DFT results

Task: estimate the DFT-r2SCAN result for a Sc4ZrN4(001) slab in C2/m.
Answer: work function Φ 3.41 eV

Q: What does DFT-r2SCAN give for ZrZn11 in I41/amd?
A: The ΔHf is -0.12 eV atom⁻¹.